compound  space group  theory  states at Fermi level with spin-orbit coupling [per eV per atom]
monoclinic Ir3Te2Se4  No. 12  r²SCAN  0.25